Calculated properties

orthorhombic Ba<sub>2</sub>GaAl<sub>3</sub> (#25) was studied in DFT (r2SCAN), where its formation energy equals -0.35 eV/atom.
monoclinic Hf<sub>4</sub>Rh<sub>5</sub>Pt (#12) was studied in DFT (r2SCAN), where its formation energy equals -0.99 eV/atom.
Within r²SCAN+rVV10, monoclinic Ac<sub>2</sub>BiScS<sub>6</sub> (#14) is found to have a formation energy of -1.96 eV/atom.
Sr3CuAg3 (C2/m) was studied in DFT (r2SCAN), where its formation energy equals -0.22 eV/atom.
Within DFT (r2SCAN), orthorhombic CoNiIr<sub>4</sub> (#36) is found to have a formation energy of 0.05 eV/atom.
rhombohedral Na<sub>3</sub>Ce<sub>3</sub>CrO<sub>8</sub> (#166) was studied in r²SCAN+U, where its formation energy equals -2.83 eV/atom.
Within DFT (r2SCAN), monoclinic RhF<sub>3</sub> (#15) is found to have a formation energy of -1.71 eV/atom. When RhF3 (R-3c) is measured, the formation enthalpy is -143.6 kcal/mol (298 K).
monoclinic Li<sub>2</sub>BiSbSe<sub>4</sub> (#10) was studied in DFT (r2SCAN), where its formation energy equals -0.76 eV/atom.
orthorhombic Y<sub>6</sub>GaAl<sub>2</sub> (#71) was studied in DFT (r2SCAN), where its formation energy equals -0.36 eV/atom.
orthorhombic YCu<sub>5</sub>Al<sub>7</sub> (#44) was studied in DFT (r2SCAN), where its formation energy equals -0.38 eV/atom.
Within r²SCAN+rVV10, triclinic C<sub>14</sub>H<sub>16</sub>F<sub>5</sub>N<sub>3</sub>O (#2) is found to have a formation energy of -0.33 eV/atom.
Within DFT (r2SCAN), monoclinic CaUMo<sub>4</sub>O<sub>16</sub> (#13) is found to have a formation energy of -2.49 eV/atom.
tetragonal MoO(AsO<sub>4</sub>) (#85) was studied in r²SCAN+U+rVV10, where its formation energy equals -1.67 eV/atom.
tetragonal Ag<sub>2</sub>Ga<sub>2</sub>Bi (#139) was studied in DFT (r2SCAN), where its formation energy equals 0.12 eV/atom.
Within DFT (r2SCAN), CaPd2SiAs (I4mm) is found to have a formation energy of -0.85 eV/atom.
Within r²SCAN+rVV10, rhombohedral Ba<sub>4</sub>Pt<sub>2</sub>Cl (#166) is found to have a formation energy of -1.21 eV/atom.
Within DFT (r2SCAN), trigonal Ni<sub>2</sub>AlSi<sub>2</sub> (#164) is found to have a formation energy of -0.42 eV/atom.
triclinic CsNaBi (#2) was studied in r²SCAN+rVV10, where its formation energy equals -0.48 eV/atom.
Within DFT (r2SCAN), monoclinic Pd<sub>3</sub>PtCu<sub>6</sub> (#11) is found to have a formation energy of -0.12 eV/atom.
Within r²SCAN+rVV10, monoclinic Hg<sub>2</sub>AsCl<sub>2</sub> (#12) is found to have a formation energy of -0.60 eV/atom.
tetragonal ScMn<sub>2</sub>Si<sub>2</sub> (#139) was studied in DFT (r2SCAN), where its formation energy equals -0.58 eV/atom.
Within r²SCAN+rVV10, tetragonal Rb<sub>2</sub>HgCl<sub>2</sub>F<sub>2</sub> (#139) is found to have a formation energy of -2.11 eV/atom.
hexagonal Pr<sub>2</sub>Ni<sub>12</sub>As<sub>7</sub> (#174) was studied in DFT (r2SCAN), where its formation energy equals -0.54 eV/atom.
Within DFT (r2SCAN), monoclinic CaMgB<sub>6</sub>O<sub>8</sub>(OH)<sub>6</sub>·3H<sub>2</sub>O (#13) is found to have a formation energy of -1.96 eV/atom.
monoclinic Pu<sub>4</sub>PCl<sub>5</sub> (#12) was studied in r²SCAN+rVV10, where its formation energy equals -2.03 eV/atom.
trigonal RbAlW<sub>2</sub>O<sub>8</sub> (#164) was studied in DFT (r2SCAN), where its formation energy equals -2.56 eV/atom.
tetragonal Ti<sub>5</sub>InBi<sub>2</sub> (#140) was studied in DFT (r2SCAN), where its formation energy equals -0.23 eV/atom.
tetragonal P<sub>4</sub>S<sub>3</sub>I<sub>2</sub> (#122) was studied in r²SCAN+rVV10, where its formation energy equals -0.15 eV/atom.
Within DFT (r2SCAN), Na2LiSc3Se6 (C2/m) is found to have a formation energy of -1.83 eV/atom.
Within r²SCAN+rVV10, monoclinic AgTeSe<sub>3</sub> (#12) is found to have a formation energy of 0.02 eV/atom.
orthorhombic BaCoP (#64) was studied in DFT (r2SCAN), where its formation energy equals -0.84 eV/atom.
KSc3Te5 (C2/m) was studied in r²SCAN+rVV10, where its formation energy equals -1.46 eV/atom.